AM05 predicts that ordered SrI0.5Br1.5 [P-4m2, No. 115] has a hole conductivity effective mass (directional harmonic mean) of 0.800 m_e. HSE12s gives Si2S3O [C2] (+1% biaxial strain in the (010) plane) a mean atomic volume of 21.0 A^3/atom. HSE predicts that ordered Cs0.5K0.5H [R3m, No. 160] has a calculated bandgap of 3.69 eV. HSE gives Ga4BAs5 [I-4m2, No. 119] (ε = +2% along [100], all other strain components zero) a ⟨dNN⟩ of 2.378 Å, a shortest bond length from B to its first coordination sphere of 2.233 Å and a largest B–ligand distance in the first coordination shell of 2.265 Å.